Calculated properties

compound & case & theory & remark & lowest phonon scattering resonance frequency (sharp or broad) from phase-shift analysis [THz] \\
\hline
3C-SiC & substitutional gallium on the carbon site (Ga_C), charge +2, 3 unpaired electrons & PBEsol (partly with r2SCAN force constants) + T-matrix & not checked against measurements; the defect's scattering is probably a little low; a charged defect's resonance can depend on the cell's size; leaves out scattering by the defect's spin or reorientation; from a small supercell, whose images affect the defect strongly & 3.9 \\